DFT results

tetragonal LaRu2Si2N (I4/mmm), Ge on the Si site, 25% Ge-doped; PBEsol+DMFT; largest lasting moment of a d shell in the paramagnet 0.054 μB; largest instantaneous moment of a d shell 1.433 μB
CaCu3Si4O12 (Im-3); r²SCAN; volume 8.3 Å³/atom
monoclinic In5GaP3As3 (Pm), Cd on the In site (site 2 of 5), on 1 of 10 sublattice sites; r²SCAN (remark: doubtful); net spin moment of the cell 0.393 μB; largest spin moment on one atom 0.067 μB
trigonal Sc3HfSn2C2 (P3m1), neutral Sc monovacancy (site 3 of 3), cell size N_atoms = 32; r²SCAN; density of states within about 0.4 eV of the Fermi level 0.352 states/eV per atom
MgY2Sc (P4mm), (110) surface, 7.4 Å film; r²SCAN; work function 3.07 eV
tetragonal AuAg4 (I4/mmm), (001)-oriented surface, film 10.3 angstroms in thickness; MACE-MPA-0 (machine-learned potential); surface energy 0.80 J/m2
HfNb3Pt4Ge4 (Pm); MACE-MPA-0 (machine-learned potential); transverse speed of sound in a polycrystal 2.354 km/s; elastic Debye temperature 311.1 K
tetragonal SrRuIrSi2 (I-4m2), Ag on the Ru site, on 1 of 5 sublattice sites; HSE; substitution energy 2.13 eV
orthorhombic Mg2LaPd (Cmcm), Pb on the Mg site, on 1 of 12 sublattice sites; PBEsol+SOC; density of states within about 0.4 eV of the Fermi level 0.562 states/eV per atom
tetragonal WTi3C4 (I4/mmm), (100)-oriented surface, film 10.7 angstroms in thickness; HSE12s; work function 3.79 eV
tetragonal Nb5Ga3 (I4/mcm), (101)-oriented surface, film 6.8 angstroms in thickness; r²SCAN; work function 3.87 eV
triclinic BaBS3 (P1), neutral S monovacancy (site 1 of 6), 30-atom simulation cell, with respect to the elemental phases; revTPSS (remark: doubtful: it includes the strain energy of another functional's geometry); formation energy 2.06 eV
rhombohedral ordered ZnSe0.5S0.5 (R3m); r²SCAN; calculated band gap 2.04 eV
hexagonal ThCd2 (P6/mmm), (11-20)-oriented surface, film 12.5 angstroms in thickness; r2SCAN+D3(BJ)-ATM; work function 3.95 eV
Hf3Ti2S2Se8 (P3m1), neutral Ti vacancy (next to 6 Se), 45-atom cell, from the pure elements; BEEF-vdW (remark: doubtful: it includes the strain energy of another functional's geometry); formation energy 4.48 eV
trigonal Ni2In3 (P-3m1); vdW-DF2; density of states within about 0.4 eV of the Fermi level 0.446 states/eV per atom
hexagonal LaRuIn (P-62m), (10-10)-oriented surface, film 19.3 angstroms in thickness; HISS; calculated band gap 0.00 eV
monoclinic Bi5SbS4Te5 (Cm); SG4; mean electron effective mass 0.15 m_e
tetragonal Mn2FeAl3 (P4/mmm), (110)-oriented surface, film 6.0 angstroms in thickness; vdW-DF (remark: doubtful: it includes the strain energy of another functional's geometry); surface energy 1.82 J/m2
Pb4SSeTe2 (C2/m), (010) surface, 8.8 Å film; GGA-PBEsol; ionization energy 4.73 eV
Mg2C (Fm-3m); HSE; volume 13.2 Å³/atom
monoclinic AgZnInTe3 (Cm); GGA-PBEsol; formation energy -0.27 eV/atom
rhombohedral VSnO2 (R-3m); rMGGAC; density of states within about 0.4 eV of the Fermi level 0.238 states/eV per atom; spin polarisation near the Fermi level 62.56 %; largest spin moment on one atom 1.867 μB
monoclinic Zr2CoGe (P21/m), (001)-oriented surface, film 13.7 angstroms in thickness; PET-OMat-S (machine-learned potential); surface energy 1.51 J/m2
orthorhombic CaAu2Zn5 (Immm); r²SCAN; lattice constant a 3.852 Å; lattice constant b 7.412 Å; lattice constant c 10.13 Å; density 8.734 g/cm³; mean distance to the nearest neighbour 2.641 Å; shortest distance between two atoms 2.566 Å
TlHBr2, thin film exposing the (100) face, thickness: approx. 7 Å, indexing: ordered cell, substitution: I for outermost Br; GGA-PBEsol; ionization energy 5.82 eV
Si (P21/m), (010) surface, 7.7 Å film, hydrogen-capped; HSE; calculated smallest direct gap 2.782 eV; surface energy relative to the bulk and H2 molecules 0.064 J/m²; vs lab value: bulk Si (Fd-3m): smallest direct gap 3.5 eV (298 K, at zone centre)
Fe2CoB2 (P4/mbm), (101) surface, 6.3 Å film; GGA-PBEsol; work function 4.70 eV
tetragonal ordered LaZn2Ga0.5Al1.5 (P-4m2), neutral Ga-on-Zn antisite (site 3 of 3), 30-atom simulation cell, with respect to the elemental phases; PET-MAD-S 1.6 (machine-learned potential); formation energy -0.23 eV
rhombohedral MgLaPt4Al2 (R-3m), Ga on the Al site, on 1 of 8 sublattice sites; MACE-MPA-0 (machine-learned potential); substitution energy 0.59 eV
tetragonal Fe8Co5Ni3 (P4mm); r²SCAN; density of states within about 0.4 eV of the Fermi level 0.746 states/eV per atom; spin polarisation near the Fermi level -63.62 %; largest spin moment on one atom 3.131 μB
trigonal SrPt2B (P3212), C on the B site, on 1 of 9 sublattice sites; GGA-PBEsol; substitution energy 1.46 eV